DFT results

Formula	Symmetry	Method	Result
tetragonal aluminum	I4/mmm, no. 139	r2SCAN meta-GGA	states at the Fermi level per eV per atom of its element (Al 3p) 0.26
monoclinic Y4CuAl intermetallic	C2/c, no. 15	r2SCAN meta-GGA	states at the Fermi level per eV per atom of its element (Y 4d) 0.96; states at the Fermi level per eV per atom of its element (Cu 3d) 0.083; states at the Fermi level per eV per atom of its element (Al 3p) 0.45
hexagonal LaMg14Al intermetallic	P-6m2, no. 187	r2SCAN meta-GGA	states at the Fermi level per eV per atom of its element (La 5d) 1.94; states at the Fermi level per eV per atom of its element (La 4f) 0.068; states at the Fermi level per eV per atom of its element (Al 3p) 0.83
monoclinic Y3Pd4Zn2 intermetallic	C2/m, no. 12	r2SCAN meta-GGA	states at the Fermi level per eV per atom of its element (Y 4d) 0.85; states at the Fermi level per eV per atom of its element (Pd 4d) 0.14; states at the Fermi level per eV per atom of its element (Zn 3d) 0.008
tetragonal Nb4W3Mn intermetallic	P4/mmm, no. 123	r2SCAN meta-GGA	states at the Fermi level per eV per atom of its element (Nb 4d) 0.48; states at the Fermi level per eV per atom of its element (W 5d) 0.53; states at the Fermi level per eV per atom of its element (Mn 3d) 0.81
VTeSe	C2/m	r2SCAN+rVV10	states at the Fermi level per eV per atom of its element (V 3d) 0.71; states at the Fermi level per eV per atom of its element (Te 5s) 0.005; states at the Fermi level per eV per atom of its element (Te 5p) 0.32; states at the Fermi level per eV per atom of its element (Se 4p) 0.11
orthorhombic LaMgAuGa2 intermetallic	Imm2, no. 44	r2SCAN meta-GGA	states at the Fermi level per eV per atom of its element (La 5d) 0.83; states at the Fermi level per eV per atom of its element (La 4f) 0.094; states at the Fermi level per eV per atom of its element (Au 5d) 0.080; states at the Fermi level per eV per atom of its element (Ga 4s) 0.032; states at the Fermi level per eV per atom of its element (Ga 4p) 0.32
trigonal vanadium manganese arsenide VMnAs2	P-3m1, no. 164	r2SCAN meta-GGA	states at the Fermi level per eV per atom of its element (V 3d) 0.71; states at the Fermi level per eV per atom of its element (Mn 3d) 0.30; states at the Fermi level per eV per atom of its element (As 4s) 0.020; states at the Fermi level per eV per atom of its element (As 4p) 0.16